Simulation summary

Within r2SCAN meta-GGA, a vacancy–C defect pair (VO–CSi) in α-quartz SiO₂ (charge +2, C1 symmetry, local vibrational mode: the highest of 2 found about its light atoms, mainly a stretch of O-C) (remark: its lab check passed, but had no case like this; further local modes may be missing) is found to have a harmonic wavenumber of 1536 cm-1, a harmonic wavenumber (¹³C in place of ¹²C at the defect's C) of 1497 cm-1 and a harmonic wavenumber (¹⁸O in place of ¹⁶O at an O 1.27 Å from the defect's C) of 1518 cm-1.
A H–vacancy defect pair (Hᵢ–V_O) in theta-Al₂O₃ (charge -1, at a 3-fold site of O, Cs symmetry, local vibrational mode: the 3rd highest of 3, a bend or wag of H across its bonds to Al and Al) was studied in RPBE at r2SCAN's lattice, where its harmonic wavenumber equals 1141 cm-1.
Within GGA-PBEsol, the band of the bend of GeH bonded to three Ge (2 modes per cell) at the reacting site before the step Ge-H* + HfCl4 → Ge-HfCl3* + HCl on Ge(111), with one H on each top Ge atom (1.2 nm² cell) is found to have a harmonic wavenumber (intensity-weighted mean) of 540 cm-1.
Within PBEsol at r2SCAN's lattice, the N interstitial (Nᵢ) in 4H-SiC (4H polytype, charge +1, C1 but nearly Cs symmetry, local vibrational mode: the 3rd highest of 3, in a phonon gap) (remark: its lab check passed, but had no case like this) is found to have a harmonic wavenumber of 627 cm-1.
gaseous Sc(NH2)⁻ (doublet, anion of: amidoscandium) was studied in ωB97X-D3(BJ), where its harmonic wavenumber (mode 1 of 6 in ascending order) equals 315 cm-1, its harmonic wavenumber (mode 2 of 6 in ascending order) equals 347 cm-1, its harmonic wavenumber (mode 3 of 6 in ascending order) equals 530 cm-1, its harmonic wavenumber (mode 4 of 6 in ascending order) equals 1535 cm-1, its harmonic wavenumber (mode 5 of 6 in ascending order) equals 3513 cm-1 and its harmonic wavenumber (mode 6 of 6 in ascending order) equals 3601 cm-1.
The band of the rock of CH3 bonded to Si (mixed with the antisymmetric Si-C stretch of CH3 bonded to Si; the 2nd highest in wavenumber of 3 such; 2 modes per cell) at the reacting site after the step O-H* + SiMe3(NMe2) → O-SiMe3* + HNMe2 on hydroxylated monoclinic HfO₂(1̄11) slab carrying 2.3 bridging and 2.3 terminal OH groups per square nanometer (1.3 nm² cell) was studied in r2SCAN+rVV10 (remark: such values missed their lab check in r2SCAN+rVV10; the product may have lower forms), where its harmonic wavenumber (intensity-weighted mean) equals 748 cm-1 and its harmonic wavenumber with D in place of H equals 614 cm-1.
Within GGA-PBEsol, the band of the antisymmetric deformation of SnH3 bonded to Ge (2 modes per cell) at the reacting site after the step SnH4(g) → SnH3* + H* (at the two atoms of one dimer (bare Ge and bare Ge)) on Si(001)-2×1 with adsorbed H on all spectator sites (2.4 nm² cell) (remark: the product may have lower forms) is found to have a harmonic wavenumber (intensity-weighted mean) of 685 cm-1.
gaseous TeHF (name: fluorohydridotellurium) was studied in ωB97X-D3(BJ), where its harmonic wavenumber (mode 1 of 3 in ascending order) equals 628 cm-1, its harmonic wavenumber (mode 2 of 3 in ascending order) equals 719 cm-1 and its harmonic wavenumber (mode 3 of 3 in ascending order) equals 2191 cm-1.
A H–S defect pair (Hᵢ–S_N) in GaN (charge 0, Cs symmetry, local vibrational mode: the 2nd highest of 3) was studied in RPBE at r2SCAN's lattice, where its harmonic wavenumber equals 1331 cm-1.
A H–Ge defect pair (Hᵢ–Ge_Ga) in β-Ga₂O₃ (charge 0, at a 4-fold site of Ga, C1 symmetry, local vibrational mode: the 2nd highest of 3, mainly a stretch of Ga-H) was studied in r2SCAN meta-GGA, where its harmonic wavenumber equals 1384 cm-1 and its harmonic wavenumber (D in place of the defect's H) equals 1010 cm-1.
The band of the antisymmetric N-H stretch of hydrogen-bonded NH2 bonded to Si (the higher in wavenumber of 2 such; one mode per cell) at the reacting site after the step N-MoF5* + N2H4 → N-MoF4(NHNH2)* + HF (earlier: MoF6 binds at N-H and loses F as HF; one surface proton had also moved) on β-Si3N4(0001) with 6.0 NH2 and 6.0 NH per nm² (1.5 nm² cell) was studied in rev-vdW-DF2 (remark: such values missed their lab check in r2SCAN+rVV10; the product may have lower forms), where its harmonic wavenumber equals 3545 cm-1.
Within r2SCAN+rVV10, the band of the scissor of CH2 bonded to C and N (mixed with the antisymmetric deformation of CH3 bonded to C; antisymmetric deformation of CH3 bonded to N; 3 modes per cell) at the reacting site after the step N-H* + Hf(NEtMe)4 → N-Hf(NEtMe)3* + HNEtMe on AlN(10-10), with one NH2 on each top Al and one H on each top N (0.9 nm² cell) (remark: noisy force constants; the product may have lower forms) is found to have a harmonic wavenumber (intensity-weighted mean) of 1475 cm-1 and a harmonic wavenumber with D in place of H of 1059 cm-1.